First-principles data

| Formula | Symmetry | System | Functional | Remark | Result |
|---|---|---|---|---|---|
| MnCo4Ni8 | C2/m | - | DFT-r2SCAN | - | density of electronic states g(E) within roughly 0.4 eV on either side of the Fermi level 0.923 states/eV per atom; spin polarization near the Fermi level -67.58 %; largest local spin magnetic moment μ_spin 3.485 μB |
| NbRu5NiAl5 | I-4m2 | neutral Al vacancy (site 3 of 3), 24-atom cell | HISS | - | density of electronic states g(E) within roughly 0.4 eV on either side of the Fermi level 0.352 states/eV per atom |
| In2Al4N3P3 | Cm | - | optB86b-vdW | - | density of electronic states g(E) within roughly 0.4 eV on either side of the Fermi level 0.104 states/eV per atom |
| Mg4In5Ga | P4/mmm | - | DFT-PBEsol | - | density of electronic states g(E) within roughly 0.4 eV on either side of the Fermi level 0.386 states/eV per atom |
| NbMnFeAl | F-43m | - | DFT-PBEsol | - | density of electronic states g(E) within roughly 0.4 eV on either side of the Fermi level 0.925 states/eV per atom; spin polarization near the Fermi level -53.33 %; largest local spin magnetic moment μ_spin 0.680 μB |
| Zr2Nb2WC5 | Cm | Ti substituting for Zr (site 2 of 2), 1 in 6 | r²SCAN+SOC | - | density of electronic states g(E) within roughly 0.4 eV on either side of the Fermi level 0.305 states/eV per atom |
| Sc2SnAs | R-3m | - | BEEF-vdW | - | density of electronic states g(E) within roughly 0.4 eV on either side of the Fermi level 0.404 states/eV per atom |
| WMo2VTe8 | Pmm2 | chlorine replacing tellurium (site 3 of 4), sublattice concentration 1/16 | BEEF-vdW | - | density of electronic states g(E) within roughly 0.4 eV on either side of the Fermi level 0.366 states/eV per atom; total spin magnetic moment of the cell 0.004 μB; largest local spin magnetic moment μ_spin 0.005 μB |
| Ir3Ni5Si8 | Cm | ruthenium replacing iridium (6-fold site), sublattice concentration 1/6 | HISS | - | density of electronic states g(E) within roughly 0.4 eV on either side of the Fermi level 0.127 states/eV per atom |
| Ba2ScIrO6 | Fm-3m | neutral vacancy on the oxygen sublattice, 30 atoms per supercell | DFT-PBEsol | - | density of electronic states g(E) within roughly 0.4 eV on either side of the Fermi level 0.452 states/eV per atom; spin polarization near the Fermi level -25.39 %; total spin magnetic moment of the cell 5.494 μB; largest local spin magnetic moment μ_spin 0.925 μB |
| Mo6Cr7 | R-3m | - | DFT (LDA) | - | density of electronic states g(E) within roughly 0.4 eV on either side of the Fermi level 1.126 states/eV per atom |
| ZrNb5Au2 | P-4m2 | - | DFT (LDA) | - | density of electronic states g(E) within roughly 0.4 eV on either side of the Fermi level 1.083 states/eV per atom |
| Ta2NbW3Mo6 | Immm | - | r²SCAN+SOC | - | density of electronic states g(E) within roughly 0.4 eV on either side of the Fermi level 0.452 states/eV per atom |
| ZrSiGe | Pm | - | DFT-HSE06 | - | density of electronic states g(E) within roughly 0.4 eV on either side of the Fermi level 0.251 states/eV per atom; formation energy referenced to the Cmcm phases of ZrSi2 and ZrGe2 15.40 meV/atom |
| AgCu3Zn4 | P4/mmm | neutral vacancy on the zinc sublattice, 32 atoms per supercell | HISS | - | density of electronic states g(E) within roughly 0.4 eV on either side of the Fermi level 0.206 states/eV per atom |
| Ta5Mo4Fe | P4/mmm | neutral vacancy on the molybdenum sublattice (14-fold site), 40 atoms per supercell | DFT-r2SCAN | - | density of electronic states g(E) within roughly 0.4 eV on either side of the Fermi level 0.734 states/eV per atom; spin polarization near the Fermi level 3.23 %; total spin magnetic moment of the cell 3.332 μB; largest local spin magnetic moment μ_spin 1.837 μB |
| rock-salt GaTe | - | bismuth replacing gallium, sublattice concentration 1/27 | optB88-vdW | doubtful | density of electronic states g(E) within roughly 0.4 eV on either side of the Fermi level 0.470 states/eV per atom |
| MgCuP | P63/mmc | - | DFT-r2SCAN | - | density of electronic states g(E) within roughly 0.4 eV on either side of the Fermi level 0.088 states/eV per atom |
| Y5Ge3O | P63/mcm | sulfur replacing oxygen, sublattice concentration 1/4 | DFT-PBEsol | - | density of electronic states g(E) within roughly 0.4 eV on either side of the Fermi level 0.438 states/eV per atom |
| HfTiW14 | Cmmm | neutral Hf-on-W antisite (site 1 of 6), 32-atom cell | DFT-PBEsol | - | density of electronic states g(E) within roughly 0.4 eV on either side of the Fermi level 0.520 states/eV per atom |
| Au2Cu2Sn3Bi | P3m1 | - | HISS | - | density of electronic states g(E) within roughly 0.4 eV on either side of the Fermi level 0.352 states/eV per atom |
| SnTe2 | I4/mmm | bismuth replacing tin, sublattice concentration 1/10 | N12 | - | density of electronic states g(E) within roughly 0.4 eV on either side of the Fermi level 0.556 states/eV per atom |
| BaPd3Ge | Imma | gold replacing palladium (site 2 of 2), sublattice concentration 1/18 | DFT-r2SCAN | - | density of electronic states g(E) within roughly 0.4 eV on either side of the Fermi level 0.401 states/eV per atom |
| Hf2S | P-3m1 | tungsten replacing hafnium, sublattice concentration 1/18 | TM | - | density of electronic states g(E) within roughly 0.4 eV on either side of the Fermi level 0.417 states/eV per atom |